First-principles data

Formula & System & Theory & Remark & Result \\
\hline
gaseous Ge(SH)4 & name: tetrakis(sulfanyl)germane & G0W0@ωB97X-D3(BJ)//ωB97X-D3(BJ) & not checked against measurements & electron binding energy of occupied level 10, numbered downward from the highest with degenerate levels taken together 22.6 eV; electron binding energy of occupied level 11, numbered downward from the highest with degenerate levels taken together 24.0 eV \\
gaseous GeMe3(NH2) & name: aminotrimethylgermane & G0W0@ωB97X-D3(BJ)//ωB97X-D3(BJ) & not checked against measurements & electron binding energy of occupied level 10, numbered downward from the highest with degenerate levels taken together 22.0 eV; electron binding energy of occupied level 11, numbered downward from the highest with degenerate levels taken together 22.8 eV; electron binding energy of occupied level 12, numbered downward from the highest with degenerate levels taken together 26.1 eV \\